Calculated properties

[CHGNet 0.3.0 (machine-learned potential)] WNb2MoO10 in P-4m2: bulk modulus = 52 GPa
[MS2] (11-20)-oriented InAlAs2 surface in P3m1, thickness t = 10.4 Å: electron affinity = 3.9 eV
[LDA] (010)-oriented TiNbB2 surface in Amm2, thickness t = 8.2 Å: density of states within about 0.2 eV of the Fermi level = 0.735 states/eV per atom
[PBEsol] sinoite (disilicon dinitride oxide), Ge atom occupying a Si lattice site, 1/12 substitution: substitution energy = 2.8 eV
[PET-OMAD-S (machine-learned potential)] (001)-oriented rock salt lutetium monosulfide surface, thickness t = 15.9 Å: surface energy = 0.3 J/m2
[PBEsol] NbWMoSi6 in Fmm2: lattice constant a = 4.551 Å, lattice constant b = 7.931 Å, lattice constant c = 13.65 Å
[RPBE+D3] InGaAl2O6 in R3: theoretical band gap = 2.9 eV
[HSE06] Ge2BiSbTe5 in Cm: theoretical gap between filled and empty levels = 0.141 eV